compound  space group  system  functional  remark  result
Co(acac)3 adsorbed on Co/Si-terminated CoSi(100) precovered with 1.9 N(CH3)2 per nm²  -  1.56 nm² cell, acac: acetylacetonate  rev-vdW-DF2  -  net Bader charge on the adsorbate -0.96 e; work function change on adsorption -0.69 eV; highest harmonic wavenumber of the adsorbate 3138 cm-1
monoclinic HfO2  P21/c  Pd-on-Hf substitution, charge -3, spin 1/2, about C1 symmetry, nucleus: Hf with 7 O at 2.05 to 2.32 Å, 2.91 Å from the atom with the most spin  HSE06  -  net spin on the atom (in its Voronoi cell) -0.004 electrons; net d spin on the atom (in its PAW sphere) -0.003 electrons
α-quartz SiO2(10-10) (vicinal silanol density 7.6 nm⁻²)  -  Cl atom (bonded to B; accepting an H bond from O; one of 3 alike) of intact adsorbed BCl3, at a coverage of 0.76/nm²  PBEsol ΔSCF on r2SCAN+rVV10 geometries  its lab check passed, but had no case like this  core-level Cl 2p3/2 binding energy (from the vacuum level of the adsorbate-free surface, calibrated to one measured line) 205.00 eV
3-atom Re cluster on the bare ZrN(100) surface  -  adsorbed without reacting with the surface  PBEsol  the same calculation in r2SCAN+rVV10 missed its lab check  energy of the heaped or upright form less the flat-lying form 1.32 eV
the gas-phase dissociative electron attachment e⁻ + Cr(CO)4(PF3) → Cr(CO)4⁻ + PF3  -  -  B2GP-PLYP-D3(BJ)//ωB97X-D3(BJ)  not checked against measurements; spin-contaminated  thermochemical threshold energy at 0 K 0.04 eV
polar Pca2₁ HfO2 with cation-site fractions of 3.12% Ca and 3.12% W  -  stress-free, one SQS (Hf30CaWO64), homogeneous switching, polar layers become spacers and spacers become polar  r2SCAN+rVV10  another path to the same state is lower  volume per cation site (at the transition state) 35.35 Å³; calculated band gap (at the transition state) 3.32 eV
C-type Dy2O3  -  Fe interstitial  DD-RSH-CAM  a lower state may be missing; less sure for a partly filled d or f shell; the host's gap may be too wide; this method missed its lab check  transition level above valence band (+3/+2) 2.90 eV; transition level below conduction band (+3/+2) 3.83 eV; transition level above valence band (+2/+1) 4.85 eV; transition level below conduction band (+2/+1) 1.87 eV; transition level above valence band (+1/0) 6.00 eV; transition level below conduction band (+1/0) 0.72 eV
GaN  -  pair made of a B-on-Ga substitution and a Ga-site vacancy, charge -2, C1 symmetry, local vibrational mode: the highest of 5 found about its light atoms  r2SCAN  the defect has a further local mode, which wasn't calculated  harmonic wavenumber 806 cm-1; harmonic wavenumber (¹⁰B in place of ¹¹B at the defect's B) 827 cm-1; harmonic wavenumber (¹⁵N in place of ¹⁴N at an N 1.59 Å from the defect's B) 802 cm-1